HSE06 (partly with r²SCAN force constants) + T-matrix and Boltzmann transport run on 4H-SiC, Er substitutional on Si, 4H polytype, quasi-cubic (k) Si site, charge -1, no free-carrier scattering, 1e20 defects/cm³, averaged over directions (remark: the same calculation in r2SCAN missed its lab check on dopants that give free carriers; the defect's scattering is probably a little low; from a small supercell, whose images affect the defect strongly) finished: lattice thermal conductivity κL at 200 K = 178 W/m-K, lattice thermal conductivity κL at 400 K = 112 W/m-K, lattice thermal conductivity κL at 600 K = 84.6 W/m-K